First-principles data

- TiCuSb (space group I4/mmm), neutral Cu vacancy, 30-atom cell: BEEF-vdW DOS within ~0.4 eV of E$_F$ 0.658 states/eV per atom